In3NAs2 (space group Imm2, #44), +1% biaxial strain in the (001) plane by PET-OMAD-S+D3(BJ) (machine-learned potential) -> volume 22.7 Å³ per atom
KLiSe2 (space group P63/mmc, #194) by mBJ -> calculated band gap 1.58 eV
In4AuSb5 (space group Cm, #8), on the lattice of In4GaSb5 by DFT (PBE) -> density of states within about 0.2 eV of the Fermi level 0.405 states/eV per atom
NbGa3 (space group I4/mmm), at 5 GPa by DFT (PBEsol) -> change in volume -3.308 %